{"compound": "MgCd2ZnS4", "space_group": "R3m", "system": "(11-20)-oriented surface, 8.0-Å-thick slab", "method": "HSE", "conduction band minimum below the vacuum level [eV]": 3.60}
{"compound": "Ba3Sr3Ca8", "space_group": "P-1", "system": "neutral Ba-on-Ca antisite (next to 4 Ba, 6 Ca and 2 Sr), 28-atom cell", "method": "r²SCAN", "D(E) averaged from about 0.4 eV below to about 0.4 eV above EF [states/eV per atom]": 1.284}
{"compound": "L21 MnFe2Si", "system": "Sn atom occupying a Fe lattice site (Sn_Fe), 1 in every 16 substituted", "method": "r²SCAN", "remark": "doubtful: it includes the strain energy of another functional's geometry", "substitution energy E_sub [eV]": 3.54}
{"compound": "Fe3Co2", "space_group": "P4/mmm", "system": "(101)-oriented surface, 11.0-Å-thick slab", "method": "r²SCAN", "surface energy σ [J m-2]": 2.97}
{"compound": "Ca2Pd3", "space_group": "Cmce", "system": "(110)-oriented surface, 4.7-Å-thick slab", "method": "r²SCAN+rVV10", "computed band gap Eg [eV]": 0.00}
{"compound": "Ni2AuSn2", "space_group": "P3m1", "system": "(11-20) surface, 8.5 Å film", "method": "r²SCAN+rVV10", "computed band gap Eg [eV]": 0.00}
{"compound": "Ti2FeIn", "space_group": "P-1", "method": "BEEF-vdW", "D(E) averaged from about 0.4 eV below to about 0.4 eV above EF [states/eV per atom]": 0.864}
{"compound": "IrCoPtAl", "space_group": "P4mm", "method": "PET-OMat-S (machine-learned potential)", "G_Hill [GPa]": 94.09, "E_VRH [GPa]": 243.8, "elastic stiffness constant C11 [GPa]": 347.7, "elastic stiffness constant C12 [GPa]": 82.20, "elastic stiffness constant C13 [GPa]": 163.4, "elastic stiffness constant C33 [GPa]": 276.8}
{"compound": "Y2H2BrI3", "space_group": "P3m1", "system": "neutral H vacancy (V_H) (site 1 of 2), 32-atom host supercell", "method": "HSE06+D3(BJ)", "computed max. energy gap near EF [eV]": 1.918, "computed energy separation between the highest filled and lowest empty states [eV]": 1.040, "total spin magnetic moment of the cell [μB]": 1, "max. atomic spin moment ms [μB]": 0.168}
{"compound": "Cu2InAlTe4", "space_group": "I-42m", "method": "HSE", "ΔEf [eV atom⁻¹]": -0.47}
{"compound": "AgCd2GaSe4", "space_group": "Cm", "system": "(010)-oriented surface, 6.3-Å-thick slab", "method": "GGA-PBEsol", "valence band maximum below the vacuum level [eV]": 5.35}
{"compound": "ErS", "space_group": "Fm-3m", "system": "(110)-oriented surface, 9.7-Å-thick slab", "method": "GGA-PBEsol", "remark": "not the ground state", "computed band gap Eg [eV]": 0.00}
{"compound": "Zr4Rh4In3Ga", "space_group": "Imm2", "method": "HSE", "remark": "doubtful: it includes the strain energy of another functional's geometry", "energy relative to the composition-weighted average of ZrRhGa and ZrRhIn in their P-6m2 forms [meV per atom]": 6.884}
{"compound": "Y3Sc3In2N8", "space_group": "P2/m", "method": "optB88-vdW", "directional harmonic mean hole mass ⟨1/mh*⟩⁻¹ [m₀]": 0.421}
{"compound": "Y6BSe3S2", "space_group": "C2/m", "method": "MACE-MPA-0 (machine-learned potential)", "lowest optical-branch frequency at the BZ center (negative for an imaginary mode) [cm⁻¹]": 92.73}
{"compound": "Zr5Ru4Ni", "space_group": "P4/mmm", "method": "r²SCAN+rVV10", "D(E) averaged from about 0.2 eV below to about 0.2 eV above EF [states/eV per atom]": 0.582}
{"compound": "AgInS2O8", "space_group": "C2/m", "method": "GGA-PBEsol", "remark": "doubtful", "directional harmonic mean hole mass ⟨1/mh*⟩⁻¹ [m₀]": 3.795}
{"compound": "Rh3Sn", "space_group": "P63/mmc", "system": "neutral Sn antisite on the Rh site (Sn_Rh), 24-atom host supercell", "method": "r²SCAN", "avg. 1NN radial relaxation around the defect (+ outward, − inward) [Å]": 0.032, "maximum host-atom displacement [Å]": 0.149}
{"compound": "CaScS2", "space_group": "R-3m", "method": "HSE", "D(E) averaged from about 0.4 eV below to about 0.4 eV above EF [states/eV per atom]": 0.340}
{"compound": "PtCu4Ga", "space_group": "P-3m1", "system": "(10-10)-oriented surface, 7.2-Å-thick slab", "method": "GGA-PBEsol", "D(E) averaged from about 0.2 eV below to about 0.2 eV above EF [states/eV per atom]": 0.393}
{"compound": "Ni3In", "space_group": "P63/mmc", "system": "Rh atom occupying an In lattice site (Rh_In), 1 in every 6 substituted", "method": "r²SCAN", "remark": "doubtful: the average over energy may be far from the value at the Fermi level itself, and can even change the other way", "spin polarization P close to the Fermi level [%]": -46.20}
{"compound": "Ru9Ir5", "space_group": "P3m1", "system": "Cu substituting for Ir (site 2 of 5), 6.67% Cu", "method": "r²SCAN", "unit-cell parameter a [Å]": 2.711, "lattice constant c [Å]": 30.15, "mean distance between the dopant and its 12 nearest neighbours [Å]": 2.706, "volumetric strain based on volume per atom [%]": -0.383}
{"compound": "Nb4SiBi2", "system": "(100) film, roughly 10 angstroms thick, using the ordered phase's crystallographic axes, outermost niobium atoms replaced by vanadium", "method": "GGA-PBEsol", "D(E) averaged from about 0.2 eV below to about 0.2 eV above EF [states/eV per atom]": 0.662, "spin polarization P close to the Fermi level [%]": -6.97, "max. atomic spin moment ms [μB]": 0.456}
{"compound": "B2 NiMn", "system": "Al atom occupying a Mn lattice site (Al_Mn), 1 in every 16 substituted", "method": "r²SCAN", "D(E) averaged from about 0.4 eV below to about 0.4 eV above EF [states/eV per atom]": 0.493, "spin polarization P close to the Fermi level [%]": -38.35, "total spin magnetic moment of the cell [μB]": 72.14, "max. atomic spin moment ms [μB]": 3.871}
{"compound": "LaTaO4", "space_group": "I41/a", "system": "(101)-oriented surface, 14.6-Å-thick slab", "method": "r²SCAN", "valence band maximum below the vacuum level [eV]": 5.48}
{"compound": "ordered GaP0.6As0.4", "space_group": "Cm", "system": "Ge atom occupying an As lattice site (Ge_As) (site 2 of 2), 1 in every 6 substituted", "method": "r²SCAN", "unit-cell parameter a [Å]": 13.03, "b lattice parameter [Å]": 3.894, "lattice constant c [Å]": 9.601, "mean distance between the dopant and its 4 nearest neighbours [Å]": 2.414, "volumetric strain based on volume per atom [%]": 0.103}
{"compound": "Ba3SrCa2", "space_group": "P4/mmm", "system": "(110)-oriented surface, 9.9-Å-thick slab", "method": "GGA-PBEsol", "surface energy σ [J m-2]": 0.40}
{"compound": "Rh5Pd", "space_group": "P4/mmm", "system": "(110)-oriented surface, 3.8-Å-thick slab", "method": "GGA-PBEsol", "surface energy σ [J m-2]": 2.66}
{"compound": "SnGe3Se3Te", "space_group": "R3m", "system": "(11-20)-oriented surface, 6.1-Å-thick slab", "method": "LDA", "remark": "doubtful: it includes the strain energy of another functional's geometry", "surface energy σ [J m-2]": 0.50}
{"compound": "CrB", "space_group": "Cmcm", "method": "HSE", "computed band gap Eg [eV]": 0.00, "measured": "band gap 0 eV (orthorhombic, Bf type, metallic, no gap)"}
{"compound": "ordered Hg0.6Zn0.4Te", "space_group": "R3m", "system": "(11-20)-oriented surface, 4.5-Å-thick slab", "method": "N12", "computed Eg (direct) [eV]": 1.688}
{"compound": "WMo3S6Te2", "space_group": "P3m1", "system": "Fe atom occupying a Mo lattice site (Fe_Mo) (site 1 of 3), 1 in every 9 substituted", "method": "r²SCAN+rVV10", "total spin magnetic moment of the cell [μB]": 2, "max. atomic spin moment ms [μB]": 1.817}